Computed values

1. 3R-ZrCl2 in R3m: r²SCAN's bands fitted to HSE06's (with spin-orbit coupling) signed HSE06+SOC energy gap of the underlying bands (negative = overlap) 1.36 eV
2. MgNa2H4 in Fd-3m, temperature: 600, bands: hse06, doping: 21: r²SCAN's bands fitted to HSE06's (with spin-orbit coupling) signed HSE06+SOC energy gap of the underlying bands (negative = overlap) 4.61 eV
3. CuRbH2 in C2/c, temperature: 600, bands: hse06, doping: 21: r²SCAN's bands fitted to HSE06's (with spin-orbit coupling) signed HSE06+SOC energy gap of the underlying bands (negative = overlap) 2.47 eV
4. Au3KCs2Sb2 in R-3m, temperature: 600, bands: hse06, doping: 20: r²SCAN's bands fitted to HSE06's (with spin-orbit coupling) signed HSE06+SOC energy gap of the underlying bands (negative = overlap) 1.62 eV
5. Ag3K3As2 in R-3m, temperature: 600, bands: hse06, doping: 20: r²SCAN's bands fitted to HSE06's (with spin-orbit coupling) signed HSE06+SOC energy gap of the underlying bands (negative = overlap) 1.57 eV
6. KNbN2 in R-3m, temperature: 600, bands: hse06, doping: 21: r²SCAN's bands fitted to HSE06's (with spin-orbit coupling) signed HSE06+SOC energy gap of the underlying bands (negative = overlap) 1.74 eV